## K2(O2)Cl (I4/mmm)
r2SCAN results
average Bader charge of K: 0.86 e
average Bader charge of Cl: -0.83 e
average Bader charge of O: -0.45 e

## K2Ga2Sb2O7 (P-3m1, #164)
r2SCAN results
elastic tensor component C11: 136 GPa
elastic tensor component C12: 59.6 GPa
elastic tensor component C13: 16.0 GPa
elastic tensor component C33: 52.2 GPa
elastic tensor component C44: 9.7 GPa
elastic tensor component C14: -0.1 GPa

## TlZnAlF6 (Imma, #74)
r2SCAN results
average volume per atom: 14.0 Å^3/atom

## gamma-In2Se3
r²SCAN+rVV10 shifted to the HSE06 gap results
refractive index n (λ → ∞): 2.62
high-frequency dielectric constant ε∞: 6.86
refractive index at 589 nm: 2.98
long-wavelength Δn: 0.085
refractive-index anisotropy at 589 nm: 0.191
threshold energy for direct absorption of 1 per micrometer: 2.11 eV
experimental value: In2Se3 (phase not stated): electronic permittivity = 9.53

## Sc12RhIn3 (P4/mmm)
r2SCAN results
net magnetic moment μ: 0.36 μ_B/atom

## InGa2CrSe6 (C2/c)
HSE06 results
computed minimum direct band gap: 1.23 eV

## Hf2NbSn (P4/mmm, #123)
r2SCAN results
density of states at the Fermi energy: 0.60 per eV per atom

## Cu2ZnSi (R-3m, #166)
r2SCAN results
ε2^inter(3 eV): 13
ε2^inter(5 eV): 7.6